Computed values

SevenNet-l3i5 (machine-learned potential) gives PtNiTa (Amm2) (superlattice with 1/1 periodicity) a θ_D from the mean sound velocity of 218.3 K.
PET-OMat-S+D3(BJ) (machine-learned potential) predicts that GaAlCuAgSe2Te2 (C2) (superlattice with 1/1 periodicity) has a θ_D from the mean sound velocity of 212.7 K.
PET-MAD-S 1.6 (machine-learned potential) gives Al2Si2SbP (Pc) (2 + 2 superlattice) a θ_D from the mean sound velocity of 421.5 K.
r²SCAN predicts that Ni6PtMn (P4/mmm) (superlattice with 1/1 periodicity) (remark: doubtful) has a θ_D from the mean sound velocity of 440.7 K.
MACE-MPA-0 (machine-learned potential) predicts that CrTi2HfC4 (Cm) has a θ_D from the mean sound velocity of 734.7 K.
PET-MAD-S 1.6 (machine-learned potential) gives HgAg2Li2Hf (Cm) (remark: doubtful: it relaxed to a cell whose proportions differ from the given one's by over 8%) a θ_D from the mean sound velocity of 177.7 K.
MACE-MPA-0 (machine-learned potential) predicts that CuPtIr (C2/m) has a θ_D from the mean sound velocity of 314.7 K.
PET-OMAD-S (machine-learned potential) gives Zn2Cs2AsP (P-6m2) (superlattice with 1/1 periodicity) a θ_D from the mean sound velocity of 237.7 K.